First-principles data

compound	space group	functional	net magnetization [μB/atom]
Ti7Co3	P63mc	r2SCAN	0.00